First-principles data

β-Si3N4 (P63/m), Ti on Si's site, charge -1, spin 1/2, about Cs symmetry, nucleus: Si with 4 N at 1.67 to 1.76 Å, 2.97 Å from the atom with the most spin
functional: HSE06 hybrid DFT
remark: the isotropic part lacks core polarization
isotropic part of the ²⁹Si hyperfine tensor: -27.2 MHz
silicon-29 dipolar hyperfine coupling constant (A∥ − A_iso)/2: -0.99 MHz

diamond cubic Si (Fd-3m), C on Si's site next to interstitial C, charge 0, spin 1, about D2d symmetry, nucleus: Si with 1 C at 1.90 Å and 3 Si at 2.35 to 2.43 Å, 1.9 Å from the atom with the most spin, mean of 4 alike
functional: r2SCAN on HSE06 geometries
remark: the isotropic part lacks core polarization
isotropic part of the ²⁹Si hyperfine tensor: -42.8 MHz
silicon-29 dipolar hyperfine coupling constant (A∥ − A_iso)/2: -2.80 MHz

3C-carborundum (F-43m, no. 216), N–vacancy defect pair (N_{C}–Vac_{C}), 3C polytype, charge 0, spin 1/2, about Cs symmetry, nucleus: Si with 4 C at 1.88 to 1.89 Å, 3.06 Å from the atom with the most spin, mean of 2 alike
functional: HSE06 hybrid DFT
remark: the isotropic part lacks core polarization
isotropic part of the ²⁹Si hyperfine tensor: -16.8 MHz
silicon-29 dipolar hyperfine coupling constant (A∥ − A_iso)/2: -2.35 MHz

quartz (silicon(IV) oxide) (P3221, no. 154), N interstitial, charge 0, spin 1/2, about C1 symmetry, nucleus: Si with 4 O at 1.61 Å, 4.23 Å from the atom with the most spin
functional: r2SCAN on HSE06 geometries
remark: the isotropic part lacks core polarization
isotropic part of the ²⁹Si hyperfine tensor: -0.68 MHz
silicon-29 dipolar hyperfine coupling constant (A∥ − A_iso)/2: -0.19 MHz